First-principles data

O2 on Rh(111) at -2% strain, with oxygen at 3/4 ML
functional: r2SCAN (VASP)
O₂ dissociation energy barrier ΔE‡: 1.09 eV
dissociative adsorption energy of O₂: -0.04 eV
φ of the starting surface before O₂ is added: 6.59 eV

O₂ on the Ru(0001) surface strained by +2% with 1/2 monolayer of preadsorbed oxygen
functional: HSE06 (VASP)
O₂ dissociation energy barrier ΔE‡: 0.27 eV
dissociative adsorption energy of O₂: -3.53 eV
φ of the starting surface before O₂ is added: 5.95 eV

O₂ on the palladium (111) surface at an oxygen coverage of 3/8 monolayer (oxygen placed away from the pair)
functional: BEEF-vdW (Quantum ESPRESSO)
O₂ dissociation energy barrier ΔE‡: 0.61 eV
dissociative adsorption energy of O₂: -0.19 eV
φ of the starting surface before O₂ is added: 6.36 eV

O₂ on the Pt(111) surface strained by +2% with 1/4 monolayer of preadsorbed oxygen
functional: BEEF-vdW (Quantum ESPRESSO, free layers: 2, k points: 12, layers: 4)
O₂ dissociation energy barrier ΔE‡: 0.28 eV
dissociative adsorption energy of O₂: -1.20 eV
φ of the starting surface before O₂ is added: 6.00 eV

O₂ on Re(0001) precovered with 1/4 ML O
functional: r2SCAN (VASP)
O₂ dissociation energy barrier ΔE‡: 0.00 eV
dissociative adsorption energy of O₂: -7.18 eV

O2 on a monolayer of Rh on Ru(0001), with oxygen at 1/4 ML
functional: BEEF-vdW (VASP, free layers: 2, layers: 4)
O₂ dissociation energy barrier ΔE‡: 0.00 eV
dissociative adsorption energy of O₂: -1.91 eV
φ of the starting surface before O₂ is added: 5.86 eV

O₂ on bare (110)-oriented molybdenum
functional: r2SCAN (VASP, free layers: 2, k points: 12, layers: 4)
O₂ dissociation energy barrier ΔE‡: 0.00 eV
dissociative adsorption energy of O₂: -8.46 eV
φ of the starting surface before O₂ is added: 4.64 eV

O₂ on an Ir(111)-supported Rh monolayer with no preadsorbed species
functional: the mean of r2SCAN and BEEF-vdW
O₂ dissociation energy barrier ΔE‡: 0.00 eV
dissociative adsorption energy of O₂: -3.82 eV
φ of the starting surface before O₂ is added: 5.17 eV